Simulation summary

r²SCAN predicts that Cl at the asymmetric 70° grain boundary (10 -6 -4 1)/(8 -6 -2 -9) in hcp Ru (lowest arrangement found, 3.97 solute atoms per nm²) (remark: the solute changed the boundary's structure) has a shortest chlorine-ruthenium distance of 2.28 Å, an average net Bader charge per Cl solute atom of -0.50 e and a mean atomic volume of the Cl solutes from Voronoi tessellation of 18.4 Å^3.